Calculations on lithium chromium pyrophosphate [P21] with PBEsol yield a maximum site-projected spin moment of 2.494 Bohr magnetons.
Calculations on rhombohedral bismuth ferrite [R3c] with r2SCAN+rVV10 yield a maximum site-projected spin moment of 3.874 Bohr magnetons. Experiment gives it an ordered moment of 3.7 μB (perovskite, for Fe, neutron diffraction).
With TASK, we obtain for NpOSe [P4/nmm] a maximum site-projected spin moment of 3.366 Bohr magnetons.
Calculations on a neutral Cl vacancy in Sb3O4Cl [P2/c] (32-atom cell) with PBEsol (remark: doubtful: the result may have an error that comes from the set-up or the analysis) yield a maximum site-projected spin moment of 0.035 Bohr magnetons.
Calculations on a (010)-oriented surface of M'-gadolinium tantalate (5.5 Å thick film) with HSE06 yield a maximum site-projected spin moment of 6.918 Bohr magnetons.
With N12, we obtain for monoclinic Gd2O3 [C2/m] a maximum site-projected spin moment of 6.741 Bohr magnetons.
Calculations on a (001)-oriented surface of neodymium phosphide [Fm-3m] (8.7 Å thick film) with PBEsol+D3 yield a maximum site-projected spin moment of 3.150 Bohr magnetons.
With HSE06, we obtain for a (11-20)-oriented surface of Cu2P2U [P-3m1] (3.8 Å thick film) a maximum site-projected spin moment of 1.887 Bohr magnetons.